DFT results

1. rutile TiO2 with 1 Gd for Ti and 1 Ta for Ti in 16 formula units, lowest arrangement found, stress-free, space group Cm: r²SCAN+rVV10 (remark: not checked against measurements; the rutile cell can't hold a distortion that may lower it) Gd effective coordination number 5.9, largest gadolinium shift from the ideal position 0.33 Å, average Ta–ligand bond length 1.980 Å, shortest Ta–ligand distance 1.926 Å, Ta effective coordination number 6, largest tantalum shift from the ideal position 0.08 Å
2. SiH3CH3* dissociation into SiH2CH3* and H* on Si-terminated CoSi2(111) with 5.4 preadsorbed Co atoms per nm², supercell area of 1.12 nm²: rev-vdW-DF2 (remark: this method missed its lab check on clean surfaces' barriers; the saddle has no imaginary mode on a rigid slab) reverse barrier referenced to the products adsorbed separately 0.75 eV, transition-state energy relative to the gas-phase reactant -1.81 eV
3. hydroxylated hexagonal La2O3(0001), with 10.0 OH per nm², surface O atom (bonded to H and 2 La, and to C of the adsorbate; 0.3 Å above the adsorbate-free surface's top heavy atom) beside intact adsorbed acetic acid, coverage 0.83 per nm²: PBEsol ΔSCF on r²SCAN+rVV10 geometries (remark: its lab check passed, but had no case like this; one of several forms of this termination; the surface is metastable, as it has a lower form; at best metastable, as a reacted form is lower; a bond of the surface opens; a little less sure, as it converged slowly) binding energy Eb of the oxygen 1s level with respect to the vacuum level of the surface without adsorbates (calibrated to one measured line) 536.08 eV
4. transition state in the aqueous oxidation of the Si-Sb bond of SiH2(OH)-SbH2 (a cluster model of antimony-doped silicon) by ClO⁻, 3 further explicit waters, etchant at 1 mol/L, one-step oxidation; at this point: Si-O forms, Sb-O forms, Si-Sb breaks and O-Cl breaks: B3LYP-D4/C-PCM d(Si–Sb) for the bond to the leaving group 2.635 Å, imaginary frequency (absolute value) 130 cm-1, interatomic distance r(Si-O) for the developing bond 2.142 Å, angle between the forming bond and the leaving-group bond 79 deg
5. Cu_Ga with added H near the a-SiO2/a-InGaZnO4 interface, within non-crystalline InGaZnO4, 2.8 Å from interface no. 1: HSE06 (remark: one site in one model) spin-only total magnetic moment of the supercell, charge state +2 1 μ_B, max. Hirshfeld spin per atom (Cu, q = +2) 0.75 μ_B
6. Ni(CH2CHCH2)2* → Ni(CH2CHCH2)(CH2CCH2)* + H* on the Ni-terminated (100) surface of δ-Ni2Si (b < a < c setting) with 2.9 N(CH3)2/nm² preadsorbed, supercell area of 1.05 nm²: RPBE//rev-vdW-DF2 (remark: the layer rearranges into a higher form than its reference, and a lower one may exist; it binds differently on the clean surface) change in apparent activation energy relative to the clean surface, both measured from the gas phase 2.07 eV
7. InGaZnO4 (indium gallium zinc oxide) (P2/m, monoclinic), substitutional N on the O site adjacent to substitutional Si on the Ga site, ordered-cation cell, O site, neighbours 2 Ga + 2 Zn, d_avg = 2.03 Å, M = 0 μB (q = +2), M = 1 μB (q = +1), metastable at q = +2: DD-r²SCAN (remark: a lower electronic state was found; one vibration describes it poorly; such barriers missed their lab check, and real ones can be far lower) classical h⁺ capture barrier (CCD curve crossing, q_initial = +1) 0.52 eV
8. pristine W(110), band of the rock of CH3 bonded to Si and W (the lower in wavenumber of 2 such; 3 modes per cell) at the reacting site after the step SiMe3(NMe2) → SiMe3* + NMe2*, 1.1 nm² surface cell: r²SCAN+rVV10 (remark: not checked against measurements; the product may have lower forms) absolute IR intensity A per cell (E-field perpendicular to the surface) 0.2 km/mol
9. amorphous In-Ga oxide (In:Ga = 2:1), O atom (bonded to 2 In and 1 Ga at 1.88 to 2.15 Å), defect-free, quenched sample 5: HSE06 on r²SCAN geometries (remark: such values missed their lab check; a learned potential made the glass) oxygen-17 quadrupolar coupling C_Q 4.45 MHz
10. amorphous Ga2O3, O atom (bonded to 3 Ga; 2.70 Å from the defect) at an O vacancy holding one H (charge -1; as H on metal; the missing O was bonded to 3 Ga; nearest metals Ga at 1.5 Å, Ga at 1.7 Å, Ga at 2.0 Å, Ga at 3.1 Å and Ga at 3.3 Å): r²SCAN (remark: not checked against measurements; a learned potential made the glass; metals trap two of the electrons; without the cell's charged background, about 0.2 eV higher per unit of positive charge; with the core hole its sign may differ) O 1s BE shift (initial state only) vs. mean O BE of the defect-free film -0.02 eV, O 1s binding energy shift without final-state effects, relative to the same atom in the absence of the defect -0.14 eV
11. reaction RuCl4* → RuCl3* + Cl* on Ru/Si-terminated CsCl-type RuSi(110) with 16.5 Ru per nm² preadsorbed, supercell area of 0.97 nm²: optB88-vdW//rev-vdW-DF2 (remark: the same calculation in rev-vdW-DF2 missed its lab check on clean surfaces' barriers; the program warned about an electronic state; an adsorbed state may be short-lived; it may split as it lands) reaction barrier measured from the adsorbed reactant 0.06 eV
12. tetragonal (P42/nmc) phase of HfO2 with cation-site V on 12.5% of cation sites and anion-site N on 6.25% of anion sites, fully relaxed Hf28V4O60N4 supercell, one special quasi-random structure: HSE06 (remark: the same calculation in r2SCAN+rVV10 missed its lab check; the tetragonal cell is distorted, and is tetragonal only on average) one third of the trace of the static dielectric tensor at fixed strain 34.8, smallest principal static relative permittivity, strain-clamped 19.5, intermediate principal static κ at fixed strain 37.4, largest principal static dielectric constant at fixed strain 47.4